PBE+D3(BJ) gives AlGaZnO4 (R3m) a calculated band gap of 1.73 eV.